Within PBEsol+DMFT, Mn5Co6Si (Immm) is found to have a largest local d moment surviving at long times in the paramagnet of 3.229 μ_B and a largest instantaneous d-shell magnetic moment of 3.458 μ_B.

orthorhombic Ag5Al (Cmmm) was studied in r²SCAN+SOC (remark: doubtful: it includes the strain energy of another functional's geometry), where its ΔEf equals -0.02 eV/atom.

Sr2LuAsO6 (C2/m) (on the lattice of Sr2LuSbO6) was studied in HSEsol, where its computed bandgap equals 4.36 eV.

rhombohedral Ti4Mo (R-3m) was studied in PET-OMat-S (machine-learned potential), where its second-order elastic constant C44 equals 26.21 GPa, its VRH Poisson's ratio equals 0.387, its longitudinal sound velocity vl (polycrystalline) equals 5.260 km s⁻¹, its transverse sound velocity vt of the polycrystalline aggregate equals 2.255 km s⁻¹ and its Debye temperature from elastic constants equals 296.6 K. When Ti0.8Mo0.2 (alloy, bcc (β), Im-3m) is measured, the Debye temperature is 305 K (calorimetric, low-temperature specific heat).